crystal	symmetry	system	method	remark	result
baddeleyite-type hafnium oxide	-	W at the Hf position complexed with Sn at the Hf position, minimum-energy configuration at every charge state	HSE06 hybrid DFT	not checked against measurements	relaxation volume in charge state +2 with the Fermi level at the valence band maximum -3.3 Å^3; defect relaxation volume in charge state +2 at E_F = E_CBM -3.2 Å^3; formation energy shift per percent of tensile biaxial (001) strain, q = +2, at E_F = E_V 214 meV/%; dE^f/dε under [100] uniaxial tension, charge state +2, E_F = E_V 106 meV/%
4H-silicon carbide	P6_3mc	Ti at the Si position complexed with O at the C position, minimum-energy configuration at every charge state	HSE06 hybrid DFT	not checked against measurements	relaxation volume in charge state +1 with the Fermi level at the valence band maximum 3.9 Å^3; defect relaxation volume in charge state +1 at E_F = E_CBM 4.3 Å^3; formation energy shift per percent of tensile biaxial (001) strain, q = +1, at E_F = E_V -216 meV/%; minimum ∂E_form/∂ε over orientations, uniaxial tension along [100] with lateral relaxation, charge state +1, Fermi level at E_v -98 meV/%; max. dE_f/dε over orientations (uniaxial stress ∥ [100], tensile ε > 0, q = +1, E_F = E_VBM) -60 meV/%